Calculated properties

- 4H-SiC, complex formed by S replacing C and vanadium replacing Si, 4H polytype, charge +2, spin 1/2, on the quasi-cubic site of C and the quasi-cubic site of Si, about Cs symmetry, nucleus: Si with 4 C at 1.86 to 1.90 Å, 3.23 Å from the atom with the most spin, mean of 2 alike: HSE06 (remark: the isotropic part lacks core polarization) smallest-magnitude principal value of the ²⁹Si hyperfine tensor -5.28 MHz, ²⁹Si principal hyperfine coupling constant (intermediate in magnitude) -5.82 MHz, ²⁹Si A-tensor eigenvalue of greatest magnitude -7.71 MHz